Simulation summary

Si: the Si(001) surface with 1 B, 1 Ge and 1 Si added, structure 7767e0 by PBEsol => E − E_start 0.12 eV